ordered Zn₀.₂₅Cd₀.₇₅Se (Amm2) | r2SCAN | highest zone-centre vibration of the computed cell: 204.0 cm⁻¹ | energy of mixing from CdSe and ZnSe in the P42/mnm structure: 13.42 meV/atom
Cu₂MnZrS₄ (Fmm2) | r2SCAN | transverse speed of sound in a polycrystal: 2.016 km/s | elastic Debye temperature: 248.9 K
GaAl₃P₃N (Pmm2) | PET-OMAD-S (machine-learned potential) | bulk modulus: 99 GPa
WMoRuPt (Pmmm) | PET-MAD-S 1.6 (machine-learned potential) | formation energy: -0.18 eV per atom
Hg2Zn2STe3 (Pm) | WC (remark: doubtful: it includes the strain energy of another functional's geometry) | formation energy: -0.26 eV per atom
Ga₃AlNAs₃ (Pmm2) | vdW-DF3-opt1 | theoretical band gap: 0.00 eV
Hf₂SnSSe₅ (Cm), under uniaxial strain of +3% in the [010] direction | PET-OMat-S+D3(BJ) (machine-learned potential) | energy relative to the unstrained cell: 6.154 meV/atom | uniaxial stress, positive in tension: 2.678 GPa
Y₂NiGe (Amm2) | HSE06 | density of states within about 0.2 eV of the Fermi level: 0.397 states/eV per atom | mean Fermi velocity: 3.791 10⁵ m/s